{"formula": "GaAs(110)", "case": "thickness t = 6.1 Å", "xc": "Tersoff (force field)", "surface energy γ [J m⁻²]": 0.92, "expt.": "surface energy 0.86 J/m² (zinc-blende, (110) face)"}
{"formula": "TiNbAlC(11-20)", "sg": "P-6m2, #187", "case": "thickness t = 7.7 Å", "xc": "LDA", "remark": "doubtful: it includes the strain energy of another functional's geometry", "surface energy γ [J m⁻²]": 2.99}
{"formula": "β-CuCl(10-10)", "case": "thickness t = 13.2 Å", "xc": "MACE-MPA-0+D3(BJ) (machine-learned potential)", "surface energy γ [J m⁻²]": 0.10}
{"formula": "YAl2N3(100)", "sg": "P21/m, #11", "case": "thickness t = 11.1 Å", "xc": "SevenNet-l3i5+D3(BJ) (machine-learned potential)", "surface energy γ [J m⁻²]": 2.97}
{"formula": "FePt2Ni(110)", "sg": "P4/mmm, #123", "case": "thickness t = 7.7 Å", "xc": "MACE-MPA-0 (machine-learned potential)", "surface energy γ [J m⁻²]": 2.05}
{"formula": "PtZnAl4", "sg": "I422", "case": "(100) surface, 9.2 Å film", "xc": "PBE", "remark": "doubtful: it includes the strain energy of another functional's geometry", "surface energy γ [J m⁻²]": 1.08}
{"formula": "HfNF", "sg": "Pmn21", "case": "(100) surface, 8.3 Å film", "xc": "SevenNet-0 (machine-learned potential)", "surface energy γ [J m⁻²]": 1.61}
{"formula": "hcp Co(0001)", "sg": "P63/mmc, #194", "case": "thickness t = 15.9 Å", "xc": "PBE", "remark": "doubtful: it includes the strain energy of another functional's geometry", "surface energy γ [J m⁻²]": 2.10, "expt.": "Co (β (HCP), P63/mmc): mean surface energy 2.1 J/m²"}
{"formula": "Pt2Mo-type VNi2(010)", "case": "thickness t = 7.0 Å", "xc": "PBEsol", "surface energy γ [J m⁻²]": 3.21}
{"formula": "PtTe", "sg": "R-3m", "case": "(10-11) surface, 13.5 Å film", "xc": "SevenNet-l3i5 (machine-learned potential)", "surface energy γ [J m⁻²]": 0.72}
{"formula": "Pd2GeSi(100)", "sg": "Pmn21, #31", "case": "thickness t = 3.5 Å", "xc": "PBE", "surface energy γ [J m⁻²]": 1.02}
{"formula": "GeSc2SeTe3", "sg": "Imm2", "case": "(010) surface, 5.7 Å film", "xc": "r2SCAN", "remark": "doubtful: it includes the strain energy of another functional's geometry", "surface energy γ [J m⁻²]": 0.22}
{"formula": "Zn5S3Se2", "sg": "R3m", "case": "(11-20) surface, 5.7 Å film", "xc": "optB86b-vdW+U", "remark": "doubtful: it includes the strain energy of another functional's geometry", "surface energy γ [J m⁻²]": 0.63}
{"formula": "galena (PbS)", "case": "(001) slab, thickness t = 8.8 Å", "xc": "PBE", "surface energy γ [J m⁻²]": 0.24}
{"formula": "Ta3Ge2Si4(001)", "sg": "C2, #5", "case": "thickness t = 20.0 Å", "xc": "PBE", "surface energy γ [J m⁻²]": 1.98}
{"formula": "InSb(110)", "case": "thickness t = 11.7 Å", "xc": "PBEsol", "remark": "doubtful: it includes the strain energy of another functional's geometry", "surface energy γ [J m⁻²]": 0.43}
{"formula": "Pb5S4Te", "sg": "I4/m", "case": "(110) surface, 13.4 Å film", "xc": "PBE", "remark": "doubtful: it includes the strain energy of another functional's geometry", "surface energy γ [J m⁻²]": 0.30}
{"formula": "In(001)", "sg": "Im-3m, #229", "case": "thickness t = 7.6 Å", "xc": "revPBE", "remark": "doubtful: it includes the strain energy of another functional's geometry", "surface energy γ [J m⁻²]": 0.25, "expt.": "In (I4/mmm): mean surface energy 0.63 J/m² (generally measured just below the melting point)"}
{"formula": "Sr4MgZnN4(100)", "sg": "Cmmm, #65", "case": "thickness t = 5.4 Å", "xc": "r2SCAN", "surface energy γ [J m⁻²]": 0.54}
{"formula": "hexagonal WO3(11-20)", "sg": "P6/mmm, #191", "case": "thickness t = 5.0 Å", "xc": "PBEsol", "remark": "doubtful: it includes the strain energy of another functional's geometry", "surface energy γ [J m⁻²]": 2.03}
{"formula": "La3SiI5", "sg": "P-1", "case": "(010) surface, 8.7 Å film", "xc": "PET-MAD-S 1.6 (machine-learned potential)", "surface energy γ [J m⁻²]": 0.09}
{"formula": "CuAu2(001)", "sg": "C2/c, #15", "case": "thickness t = 9.1 Å", "xc": "LDA", "remark": "doubtful: it includes the strain energy of another functional's geometry", "surface energy γ [J m⁻²]": 1.54}
{"formula": "Si2N2O(010)", "sg": "Cmc21, #36", "case": "thickness t = 5.5 Å", "xc": "PBE", "surface energy γ [J m⁻²]": 1.97}
{"formula": "WMoSi4(100)", "sg": "C2/m, #12", "case": "thickness t = 11.8 Å", "xc": "PBE", "surface energy γ [J m⁻²]": 2.42}
{"formula": "hexagonal Ni3Sn(0001)", "case": "thickness t = 8.4 Å", "xc": "PBEsol", "surface energy γ [J m⁻²]": 1.67}
{"formula": "CoNiGe2(010)", "sg": "Pmc21, #26", "case": "thickness t = 11.7 Å", "xc": "PBEsol", "surface energy γ [J m⁻²]": 2.10}
{"formula": "CaAgZn(001)", "sg": "C2/m, #12", "case": "thickness t = 15.9 Å", "xc": "PBEsol", "surface energy γ [J m⁻²]": 0.70}
{"formula": "In4AlN5(110)", "sg": "C2/m, #12", "case": "thickness t = 6.1 Å", "xc": "PBEsol", "surface energy γ [J m⁻²]": 1.84}
{"formula": "rutile-type ZrO2", "sg": "P42/mnm", "case": "(001) surface, 8.2 Å film", "xc": "SevenNet-l3i5 (machine-learned potential)", "surface energy γ [J m⁻²]": 1.70, "expt.": "ZrO2 (amorphous): mean surface energy 0.7 J/m² (surface enthalpy, derived from experimental data)"}
{"formula": "Fe2CoNi(001)", "sg": "Cmcm, #63", "case": "thickness t = 8.1 Å", "xc": "r2SCAN", "remark": "doubtful: it includes the strain energy of another functional's geometry", "surface energy γ [J m⁻²]": 2.16}
{"formula": "TaNb2C3", "sg": "Immm", "case": "(001) surface, 9.5 Å film", "xc": "PBE", "surface energy γ [J m⁻²]": 2.95}
{"formula": "Co3Ni2(001)", "sg": "C2/m, #12", "case": "thickness t = 11.6 Å", "xc": "PBEsol", "surface energy γ [J m⁻²]": 3.04}